Simulation summary

crystal; space group; case; method; remark; result
orthorhombic HfZrTi2Nb4Ge4; No. 38; -; MACE-MPA-0 (machine-learned potential); -; formation energy from the elements -0.6 eV atom⁻¹
orthorhombic TiWB2; No. 38; -; r²SCAN; -; "cell parameter a 3.071 angstrom; unit-cell parameter b 3.171 angstrom; length of lattice vector c 8.408 angstrom"
Y8SbAs3Te4; R-3m; neutral As vacancy, 32-atom cell; r²SCAN; -; "average outward breathing displacement of the defect's nearest neighbours 0.041 angstrom; largest atomic shift in the host crystal 0.059 angstrom"
trigonal Co2Ag(10-10) slab; No. 164; film 4.5 angstroms in thickness; HISS; doubtful: it includes the strain energy of another functional's geometry; surface energy 1.3 J/m2
tetragonal Sr2Zn4GeSi3; No. 115; neutral O interstitial (O_i), 30-atom supercell; GGA-PBEsol; -; density of states within about 0.4 eV of the Fermi energy 0.201 states/eV per atom
HfNiAuAl; P-3m1; -; r2SCAN+rVV10; -; mean atomic volume 16 Å^3/atom
orthorhombic BaCuGa2(0 0 1) slab; No. 63; film 7.1 angstroms in thickness; r²SCAN; -; work function 3.4 eV
rhombohedral Te4O9; No. 148; Mg substituting for Te (Mg_Te) (6-fold site), substituted fraction x = 1/8; rev-vdW-DF2; doubtful; energy of substitution 2.1 eV